Task: estimate the GFN1-xTB (tight binding) result for a two-dimensional crystal of WSe$_2$ (remark: without LO-TO splitting).
Answer: top zone-centre optical mode 310 cm^-1

Q: What does MACE-MPA-0 (machine-learned potential) give for HgBa2CuO4 in P4/mmm (+3% biaxial strain in the (001) plane) (remark: without LO-TO splitting)?
A: The top zone-centre optical mode is 587 cm^-1.

Task: estimate the GGA-PBEsol result for trigonal Ga$_2$AlN$_3$ in P3m1 ((0001) plane strained biaxially by +3%) (remark: without LO-TO splitting).
Answer: top zone-centre optical mode 725 cm^-1

Q: What does r2SCAN meta-GGA give for rock-salt NbC (remark: without LO-TO splitting)?
A: The top zone-centre optical mode is 501 cm^-1.
Experimentally, it has a zone-centre TO phonon of 567 cm⁻¹ (zone-centre optical mode, TO and LO not distinguished).

Task: estimate the PET-OMat-S (machine-learned potential) result for CoCrGe2 in P21 (remark: without LO-TO splitting).
Answer: top zone-centre optical mode 311 cm^-1

Task: estimate the r2SCAN+rVV10 result for GaAlAsSb in R3m (remark: without LO-TO splitting).
Answer: top zone-centre optical mode 328 cm^-1

Q: What does WC give for sulvanite-type Cu$_3$VTe$_4$ (remark: without LO-TO splitting)?
A: The top zone-centre optical mode is 289 cm^-1.

Q: What does MACE-MPA-0 (machine-learned potential) give for trigonal HfTa$_2$C$_3$ in P$\bar{3}$m1 (remark: without LO-TO splitting)?
A: The top zone-centre optical mode is 636 cm^-1.

Task: estimate the SevenNet-l3i5 (machine-learned potential) result for MgCdTe2 in P-4m2 (+2.4% uniaxial strain along [001], other dimensions held) (remark: without LO-TO splitting).
Answer: top zone-centre optical mode 220 cm^-1

Task: estimate the MACE-MPA-0+D3(BJ) (machine-learned potential) result for tetragonal MgSnZn$_2$O$_4$ in P$\bar{4}$2m (remark: without LO-TO splitting).
Answer: top zone-centre optical mode 445 cm^-1

Task: estimate the GGA-PBEsol result for cubic perovskite RbZnF$_3$ (+2% biaxial strain in (110), no Poisson relaxation) (remark: without LO-TO splitting).
Answer: top zone-centre optical mode 346 cm^-1

Q: What does PET-OMat-S+D3(BJ) (machine-learned potential) give for InB3N3P in Pmm2 (remark: without LO-TO splitting)?
A: The top zone-centre optical mode is 1456 cm^-1.